DFT results

## orthorhombic Cs<sub>2</sub>Ca<sub>2</sub>H<sub>2</sub>Cl<sub>3</sub>F (No. 69)
DD-r²SCANH results
calculated band gap: 6.47 eV

## tetragonal Zr<sub>3</sub>W<sub>2</sub> (No. 139), in the unit cell of Ta<sub>3</sub>W<sub>2</sub>
HSE06 hybrid DFT results
remark: doubtful: the k-mesh, or the interpolation on it, may be too coarse
density of states within about 0.2 eV of the Fermi level: 1.035 states/eV per atom